Calculated properties

1. EuNaO2 (I41/amd): r²SCAN volume per atom 14.4 A^3/atom